hafnium zirconium nitride (Hf3ZrN4) (Pm-3m, No. 221), C substitutional on N (C_N) (next to 4 Hf and 2 Zr), 1/16 substitution
functional: AM05
remark: doubtful: it includes the strain energy of another functional's geometry
substitution energy: 1.7 eV

FeOCl-type TiNI, freestanding sheet, 1 ML
functional: LDA
formation energy: -1.6 eV/atom

B3P2N (Cmcm, No. 63), freestanding sheet, 1 ML
functional: r²SCAN
ionization energy: 4.5 eV

BiSbS3 (C2, No. 5), neutral vacant S site (Va_S) (next to 1 Bi and 1 Sb), 30-site supercell
functional: PBEsol
mean outward shift of the defect site's first shell of neighbours: -0.801 Å
largest shift of a host atom: 1.529 Å

TiSiO4 (F-43m, No. 216), neutral vacant Ti site (Va_Ti), 24-site supercell
functional: LDA
computed widest gap near the Fermi level: 3.033 eV
computed gap between filled and empty levels: 0.000 eV

TiSSe (P6_3mc, No. 186), freestanding sheet, thickness of 3 layers
functional: PBE+D3(BJ)
remark: doubtful
electron affinity: 5.9 eV

cobalt hafnium zirconium silicide (Co4HfZrSi4) (Cmmm, No. 65)
functional: LDA
density of states within about 0.4 eV of the Fermi level: 0.598 states/eV per atom

intermetallic IrPt, thin (010)-oriented layer, approx. thickness 8 Å, Ag instead of the outermost Ir
functional: PBEsol
mean distance to the nearest neighbour: 2.674 Å
height between the outermost atoms: 6.173 Å
distance from a replaced site to the nearest atom of the rest of the film: 2.706 Å

chromium manganese boride (CrMnB8) (C2/m, No. 12), (100) surface plane, 10.8 Å thick
functional: r2SCAN+rVV10
work function: 5.4 eV

zirconium carbide (Zr3C2) (R3m, No. 160), Si substitutional on C (Si_C) (site 1 of 2), x_Si = 7.14%
functional: PBE
remark: doubtful: the average over energy may be far from the value at the Fermi level itself, and can even change the other way
density of states within about 0.4 eV of the Fermi level: 0.471 states/eV per atom

MgPbO3 (R3c), (11-20) surface, 10.8 Å film
functional: rev-vdW-DF2
electron affinity: 6.3 eV

CdMnSSe (R3m)
functional: PBEsol
lattice constant a: 3.776 Å
lattice constant c: 18.72 Å